Calculated properties

compound, symmetry, case, method, result
Ba(SCN)2 (barium thiocyanate), C2/c, -, r2SCAN, clamped-ion dielectric permittivity ε(∞) 3.19; min. optical phonon freq. (Γ point) 52 cm⁻¹; frequency of the highest optical mode at the Γ point (LO–TO splitting included) 2139 cm⁻¹
VSnCsO4, P3m1, temperature: 300, "PET-OMAD, anharmonic (SCPH), static frequency at 300 K, on a structure that the potential relaxed and DFT didn't", "lowest static optical phonon frequency at Γ (SCPH, ML potential, 300 K) 41 cm⁻¹"
GaGeTe, R-3m, -, r2SCAN+D4, magnetic moment 0.00 μ_B/atom
BiLi3BrCl5, P1, -, "r2SCAN, for one domain at 0 K", magnitude of d33 along [001] 8.2 pC/N
Ti2CH2, P-3m1, -, time-dependent r2SCAN, energy of the dominant peak in the electron energy-loss spectrum from time-dependent DFT 22.4 eV
NbAlSrO5, C2/c, -, r2SCAN, magnetic moment 0.00 μ_B/atom
LiNa2SbSe3, P213, -, r2SCAN+rVV10, ΔHf -0.97 eV per atom
chalcopyrite SnMgP2, -, -, r2SCAN, average volume per atom 25.0 A^3/atom
CaIn2P2, P63/mmc, -, r2SCAN, calculated Kane energy EP of the lowest direct interband transition 3.65 eV
AuK3Te2, R-3c, -, r2SCAN+rVV10, ΔHf -0.98 eV per atom
KAuI2, I4/mcm, -, r2SCAN+rVV10, crystal density 5.37 g/cm³; decomposition energy (negative if stable) 55 meV/atom; cohesive energy (E_coh) 2.73 eV per atom
ZrS3C2N2, P-1, -, r2SCAN, ΔHf -0.39 eV per atom
Pt2ThKSb2, P-3m1, -, r2SCAN, ΔHf -0.99 eV per atom
sanbornite (barium disilicate), -, -, r2SCAN, electron DOS mass 0.48 m0; minimum directional electron effective mass 0.48 m0; electron effective mass in the heaviest direction 0.50 m0; splitting between the lowest and next conduction bands at the conduction band minimum 1.03 eV; hole density-of-states effective mass 8.08 m0; effective hole mass mh* along the direction of smallest mass 1.79 m0
IrTlCl6, R-3, -, rev-vdW-DF2, ΔHf -0.70 eV per atom
YLiCl4, I41/a, -, TASK, TASK-calculated energy separation between the lowest direct gap and the fundamental gap 0.02 eV